Computed values

TbCoGe in Pnma by DFT-r2SCAN → (ρλ)_max (worst transport axis) 26.0 ×10⁻¹⁶ Ω m²
Rb2NaCeCl6 in Fm-3m, no. 225 by r²SCAN+U shifted to the HSE06 gap → photon energy hν at the 10 per micron onset of direct absorption 7.93 eV, optical absorption coefficient for vertical transitions at a wavelength of 589 nm 0.00 per μm, ideal solar conversion efficiency of a 0.5 micron thick PV cell without phonon-assisted absorption 0.0 %